We ran r²SCAN+U on tetragonal Mg30ZnFeO32 (P4/mmm, no. 123) and found that its electric field gradient V_zz at Zn is 0.69 ×10²¹ V/m², its asymmetry parameter of the electric field gradient at Zn is 0.00, its Zn NQCC (absolute value) is 2.04 MHz, its position of the highest-frequency peak in the zinc NQR spectrum is 0.612 MHz, its electric field gradient V_zz at Fe is 17.8 ×10²¹ V/m² and its asymmetry parameter of the electric field gradient at Fe is 0.00.
We ran r²SCAN on tetragonal La2FePt3Ge4 (P-4m2, no. 115) and found that its lanthanum 5d occupation number per atom is 2.1, its occupied La 5d band centre relative to E_F is -2.80 eV, its lanthanum 4f occupation number per atom is 0.2, its occupied La 4f band centre relative to E_F is -1.95 eV, its iron 3d occupation number per atom is 6.7 and its occupied Fe 3d band centre relative to E_F is -2.72 eV.
We ran r²SCAN on orthorhombic LuTc4Ge2 (Cmmm, no. 65) and found that its lutetium 5d occupation number per atom is 2.1, its occupied Lu 5d band centre relative to E_F is -2.66 eV, its lutetium 4f occupation number per atom is 14, its occupied Lu 4f band centre relative to E_F is -5.27 eV, its technetium 4d occupation number per atom is 6.1 and its occupied Tc 4d band centre relative to E_F is -2.62 eV.
We ran r²SCAN on orthorhombic W5Mo6Al (Immm, no. 71) and found that its reflectance (λ = 450 nm) is 53 %, its reflectance (λ = 550 nm) is 57 %, its reflectance (λ = 633 nm) is 59 % and its reflectance (λ = 650 nm) is 59 %.
We ran r²SCAN on rhombohedral Cu2MgCr4S8 (R-3m, no. 166) and found that its valence band effective density of states N_v at 300 K is 1.5e+20 cm⁻³, its splitting between the top valence band and the next same-spin band is 0.00 eV and its magnitude of the VBM offset between spin channels is 0.07 eV.
When tetragonal CaScCu2 (P4/mmm, no. 123) is calculated with r²SCAN, the Re ε_r at 633 nm wavelength is -4.2 and the imaginary part of the dielectric function at 633 nm is 11.
When triclinic C12H22N6O10 (P-1, no. 2) is calculated with r²SCAN+rVV10, the m_h* (3° from c) is 15 m₀ and the hole effective mass at 12 degrees from the direction perpendicular to the bc plane is 34 m₀.
When the 119Sn Mössbauer spectrum of Ca7SnN6 (Ibam) is calculated with r²SCAN, the isomer shift at Sn nuclei (CaSnO3 or SnO2 standard) is 0.96 mm/s, the Sn quadrupole splitting is -0.92 mm/s, the electric field gradient V_zz at Sn is 11.0 ×10²¹ V/m² and the asymmetry parameter of the electric field gradient at Sn is 0.26.
We ran r²SCAN+rVV10 on orthorhombic AuIn4S3 (Pmmn, no. 59) and found that its average interband dielectric loss factor ε″ over the 800–2500 nm band is 18.
We ran r²SCAN on tetragonal Ca8InN4 (I4/m, no. 87) and found that its plasma frequency is 2.08 eV, its square root of the mean-square Fermi velocity is 4.24 ×10⁵ m/s, its product of resistivity and mean free path is 61.5 ×10⁻¹⁶ Ω m², its lowest Drude plasma frequency is 0.42 eV, its ω_p,max is 3.54 eV and its ρ × λ (best axis) is 21.6 ×10⁻¹⁶ Ω m².
When tetragonal CoCrSbO6 (P4_2nm, no. 102) is calculated with HSE, the computed minimum vertical gap between the valence and conduction bands is 2.29 eV and the computed energy gap including spin-orbit interaction is 2.21 eV.
We ran r²SCAN on monoclinic ScZr6Fe2 (C2/m, no. 12) and found that its plasma frequency is 2.54 eV, its square root of the mean-square Fermi velocity is 2.47 ×10⁵ m/s, its product of resistivity and mean free path is 20.4 ×10⁻¹⁶ Ω m², its lowest Drude plasma frequency is 1.65 eV, its ω_p,max is 3.36 eV and its ρ × λ (best axis) is 12.4 ×10⁻¹⁶ Ω m².
We ran r²SCAN on tetragonal La2Au4InSi3 (P-4m2, no. 115) and found that its imaginary dielectric function ε_2 (interband only) at 0.5 eV is 43, its imaginary dielectric function ε_2 (interband only) at 0.75 eV is 27, its imaginary dielectric function ε_2 (interband only) at 1 eV is 18, its imaginary dielectric function ε_2 (interband only) at 1.25 eV is 15, its imaginary dielectric function ε_2 (interband only) at 1.5 eV is 18 and its imaginary dielectric function ε_2 (interband only) at 2 eV is 22.
We ran r²SCAN on 6H-perovskite Ba3CdRu2O9 and found that its ΔE_f is -2.08 eV/atom.
When monoclinic LaS2Br2 (C2/m, no. 12) is calculated with r²SCAN+rVV10, the nearest-neighbour S–S distance is 1.99 angstrom and the nearest-neighbour La–Br distance is 2.92 angstrom.
We ran r²SCAN on hexagonal La5Pb3P (P6_3/mcm, no. 193) and found that its shear elastic modulus is 30.0 GPa, its elastic modulus (E) is 75.7 GPa, its Poisson's ratio is 0.26, its density is 7.55 g/cm3, its incompressibility K is 51.3 GPa and its universal anisotropic index is 0.37.